Simulation summary

## α-Al2O3, chlorine replacing oxygen neighboring magnesium replacing aluminum, charge +1, spin 1/2, about C1 symmetry, nucleus: Al with 5 O at 1.77 to 2.02 Å and 1 Cl at 2.26 Å, 2.02 Å from the atom with the most spin
DD-PBE0 on HSE06 geometries results
remark: this charge is never the stable one; the isotropic part lacks core polarization
isotropic ²⁷Al hyperfine coupling a: -10.2 MHz
axial ²⁷Al hyperfine coupling b (A∥ = a + 2b): 0.85 MHz

## AlN, oxygen replacing nitrogen neighboring titanium replacing aluminum, charge 0, spin 1, about Cs symmetry, nucleus: Al with 4 N at 1.84 to 1.90 Å, 3.16 Å from the atom with the most spin, mean of 2 alike
PBEsol on HSE06 geometries results
remark: the isotropic part lacks core polarization
isotropic ²⁷Al hyperfine coupling a: 15.7 MHz
axial ²⁷Al hyperfine coupling b (A∥ = a + 2b): 0.95 MHz